{"compound": "magnesium vanadium aluminum carbide MgV4AlC2", "space_group": "P-6m2", "system": "(11-20) face, 5.8 Å film", "method": "HSE06", "theoretical band-gap energy [eV]": 0.00}
{"compound": "ScSbSe2S", "space_group": "Pm", "method": "HSE06+D3", "atomic volume [Å³ per atom]": 25.6}
{"compound": "intermetallic La2GaAl7", "space_group": "P4mm", "system": "substitutional Ce on the La site (Ce_{La}) (next to 12 Al and 4 Ga), 1 in 8", "method": "PBEsol", "near-E_F spin polarization [%]": 17.09}
{"compound": "CuInSi2O6", "space_group": "R3", "system": "substitutional Sb on the Si site (Sb_{Si}) (site 1 of 2), 1 in 8", "method": "rMS-RPBEl", "theoretical largest energy gap near the Fermi level [eV]": 0.342, "theoretical ε(lowest unoccupied) − ε(highest occupied) [eV]": 0.000}
{"compound": "Cd3Zn4S4Se3", "space_group": "R3m", "system": "neutral S on the Se site (S_{Se}) (site 2 of 3), 42-atom cell", "method": "r2SCAN", "theoretical largest energy gap near the Fermi level [eV]": 1.470, "theoretical ε(lowest unoccupied) − ε(highest occupied) [eV]": 1.470}
{"compound": "Ba4GeTeI2", "space_group": "P2/m", "system": "substitutional Sb on the Ge site (Sb_{Ge}), 1 in 4", "method": "r2SCAN", "cell parameter a [Å]": 8.693, "unit-cell edge length b [Å]": 4.990, "lattice parameter c [Å]": 8.742, "average of the 6 shortest interatomic distances from the doping site [Å]": 3.434, "relative change in mean atomic volume [%]": -0.409}
{"compound": "intermetallic ScPd4Au5(0 0 1) slab", "space_group": "P-1", "system": "6.1 Å film", "method": "WC", "WF [eV]": 5.08}
{"compound": "platinum telluride Pt2Te", "space_group": "P6_3/mmc", "system": "(11-20) face, 7.8 Å film", "method": "HSE06", "WF [eV]": 5.03}